We ran r2SCAN meta-GGA on Ga3O3N (P-6, No. 174) and found that its r2SCAN gap without the coupling is 1.67 eV. We ran r2SCAN+rVV10 on TaV3Se8 (P-6m2) and found that its magnetisation is 0.080 T and its spin polarisation at Fermi level is -15 %.